Calculated properties

Formula & System & Theory & Lowest Wiberg bond order from Ru to the ligand's carbonyl O & Highest Wiberg bond order from Ru to the ligand's carbonyl O & Wiberg index W_Ru–OH & Lowest Ru–O(H2O) WBI & max Wiberg BO for Ru–aqua bonds \\
\hline
aqueous [Ru(C5H7O2)(OH)(H2O)3] & octahedral, singlet, ligand bound by 2 carbonyl O; ligand, in any protonation state: acetylacetonate & ωB97M-V/SMD//B3LYP-D4 with no outer waters & 0.40 & 0.41 & 0.45 & 0.22 & 0.23 \\